{"compound": "Pd5Se4", "space_group": "No. 14", "method": "r²SCAN", "ΔE_f [eV per atom]": -0.33}
{"compound": "Cu2P", "space_group": "No. 129", "method": "r²SCAN", "ΔE_f [eV per atom]": -0.03}
{"compound": "YCoNi3Sn6", "space_group": "No. 8", "method": "r²SCAN", "ΔE_f [eV per atom]": -0.23}
{"compound": "BaMnIrAs2", "space_group": "No. 119", "method": "HSE", "remark": "not the ground state; doubtful: it includes the strain energy of another functional's geometry", "ΔE_f [eV per atom]": -0.73}
{"compound": "In3Al2PAs4", "space_group": "No. 44", "method": "r²SCAN+D3(BJ)", "ΔE_f [eV per atom]": -0.46}
{"compound": "Sc4Cu4Al4In3Sn", "space_group": "No. 71", "method": "HSE", "ΔE_f [eV per atom]": -0.34}
{"compound": "Y3NiIn3Sn2", "space_group": "No. 189", "method": "r²SCAN", "ΔE_f [eV per atom]": -0.65}
{"compound": "MnFeNi5Ga", "space_group": "No. 38", "method": "r²SCAN", "remark": "doubtful", "ΔE_f [eV per atom]": -0.17}
{"compound": "Mg2GeSiO6", "space_group": "P21/c", "method": "SevenNet-l3i5+D3(BJ) (machine-learned potential)", "ΔE_f [eV per atom]": -2.44}
{"compound": "CdHgTe2", "space_group": "No. 31", "method": "GGA-PBEsol", "ΔE_f [eV per atom]": -0.21}
{"compound": "bismuth orthosilicate", "space_group": "No. 220", "method": "DFT-LDA", "remark": "doubtful: it includes the strain energy of another functional's geometry", "ΔE_f [eV per atom]": -2.36}
{"compound": "Ag2Cu3AuI8", "space_group": "C2", "method": "r²SCAN", "ΔE_f [eV per atom]": -0.34}
{"compound": "In8Al2As8BiSb", "space_group": "No. 6", "method": "GGA-PBEsol", "ΔE_f [eV per atom]": -0.16}
{"compound": "Ba2Pd6CuP", "space_group": "No. 166", "method": "HSE", "remark": "doubtful: it includes the strain energy of another functional's geometry", "ΔE_f [eV per atom]": -0.66}
{"compound": "Sn2PtSe6", "space_group": "C2/m", "method": "r²SCAN+D3(BJ)", "ΔE_f [eV per atom]": -0.46}
{"compound": "ZnHgSe2", "space_group": "Cm", "method": "SevenNet-0+D3(BJ) (machine-learned potential)", "ΔE_f [eV per atom]": -0.42}
{"compound": "CdSnO3", "space_group": "P21/m", "method": "DFT-LDA", "remark": "doubtful: it includes the strain energy of another functional's geometry", "ΔE_f [eV per atom]": -1.62}
{"compound": "Zr2Pt2AlBi", "space_group": "No. 122", "method": "PET-MAD-S 1.6 (machine-learned potential)", "ΔE_f [eV per atom]": -1.01}
{"compound": "PtTeCl2", "space_group": "No. 2", "method": "vdW-DF2", "ΔE_f [eV per atom]": -0.63}
{"compound": "In2Al3GaAs4Sb2", "space_group": "P1", "method": "optB88-vdW", "remark": "doubtful: it includes the strain energy of another functional's geometry", "ΔE_f [eV per atom]": -0.31}
{"compound": "Ga2Si2O7", "space_group": "No. 14", "method": "r²SCAN", "ΔE_f [eV per atom]": -2.56}
{"compound": "Mg8Ga2SnPb", "space_group": "I4/mmm", "method": "GGA-PBEsol", "ΔE_f [eV per atom]": -0.11}
{"compound": "Fe7Co5Pd2", "space_group": "P4/mmm", "method": "DFT-LDA", "remark": "doubtful: it includes the strain energy of another functional's geometry", "ΔE_f [eV per atom]": 0.06}
{"compound": "CsRbAgP", "space_group": "No. 40", "method": "r²SCAN", "ΔE_f [eV per atom]": -0.41}